First-principles data

| Crystal | Symmetry | Method | Remark | ScIr–AlIr mixing energy (Pm-3m endmembers as reference) [meV per atom] |
|---|---|---|---|---|
| ScAlIr2 | P4/mmm | TPSS | doubtful: it includes the strain energy of another functional's geometry | 3.084 |
| ScAl3Ir4 | Im-3m | TPSS | doubtful: it includes the strain energy of another functional's geometry | 5.159 |